Computed values

monoclinic Hg4CdMgS6 (#8), +0.8% uniaxial strain along [100] / PBEsol / mh* (harmonic average over directions) 0.173 m_0 / strain energy 0.215 meV/atom / axial stress under uniaxial loading (tensile positive) 0.374 GPa
rhombohedral BiTh (#166) / SOGGA11 / heat of formation -0.26 eV/atom
Bi2AsSeCl (I-4m2), at 2 GPa / PBEsol / mean density of states in a window of roughly ±0.2 eV centred on EF 0.134 states/eV per atom
rhombohedral tin carbide (#160) / HSE06 / calculated smallest direct gap 1.641 eV
hexagonal CoNiGe (#194) / LDA / mean density of states in a window of roughly ±0.2 eV centred on EF 0.800 states/eV per atom
trigonal Sn3TiS6Te2 (#156) / HSE06+D3(BJ) (remark: doubtful: it includes the strain energy of another functional's geometry) / heat of formation -0.64 eV/atom
monoclinic Ag4C4N4Te3S (#6) / PBEsol / median optical transition energy E_med 5.060 eV
hexagonal Ag3Gd3Si2Ge (#189) / PBEsol+U / mean density of states in a window of roughly ±0.2 eV centred on EF 0.177 states/eV per atom / spin polarisation in the vicinity of the Fermi level -5.97 % / highest spin magnetic moment among all atomic sites 6.903 μ_B
hexagonal NbInCN (#187) / PET-MAD-S 1.6 (machine-learned potential) / C44 77.07 GPa / Poisson's ratio (Hill) 0.294 / polycrystalline longitudinal sound velocity 6.800 km s⁻¹ / isotropic aggregate VS 3.672 km s⁻¹ / Debye temperature from elastic constants 533.8 K
orthorhombic AtIBr2 (#36) / r²SCAN+D3(BJ) / mh* (harmonic average over directions) 1.629 m_0
hexagonal Zn3La5 (#193) / HSE06 / mean density of states in a window of roughly ±0.4 eV centred on EF 0.982 states/eV per atom
Fe10CoPd (C2/m), -2% uniaxial strain along [010] / r2SCAN / a-axis lattice constant 8.309 Å / b-axis lattice constant 5.635 Å / c-axis lattice parameter 6.498 Å / crystallographic density Dx 8.342 g/cm3 / mean nearest-neighbour distance 2.463 Å / minimum distance from Fe to its nearest neighbors 2.438 Å